Computed values

crystal  symmetry  theory  remark  result
CuGe4O12Y2  P-1  HSE  the magnetic order is undecided  maximum on-site magnetic moment 0.78 μ_B; saturation magnetisation μ_0M_s 0.05 T; lowest energy among non-FM spin configurations, referenced to FM 0.0 meV per magnetic atom
InWO4  Cmmm  r²SCAN  the magnetic order is undecided  maximum on-site magnetic moment 0.43 μ_B; saturation magnetisation μ_0M_s 0.16 T; lowest energy among non-FM spin configurations, referenced to FM 0.0 meV per magnetic atom
AlFe3Zr2  P63/mmc  r²SCAN  -  maximum on-site magnetic moment 2.33 μ_B; saturation magnetisation μ_0M_s 0.00 T; Fermi-level spin polarization magnitude 0.00 %; lowest energy among non-FM spin configurations, referenced to FM -14 meV per magnetic atom
ScTi3As2  I4mm  r2SCAN+rVV10  -  maximum on-site magnetic moment 0.50 μ_B; saturation magnetisation μ_0M_s 0.00 T; Fermi-level spin polarization magnitude 0.00 %; lowest energy among non-FM spin configurations, referenced to FM -16 meV per magnetic atom